Computed values

| Formula | System | Theory | Ionization potential [eV] |
|---|---|---|---|
| (0 0 1)-oriented rock-salt scandium mononitride surface | film thickness 6.8 Å | DFT (PBE) | 3.50 |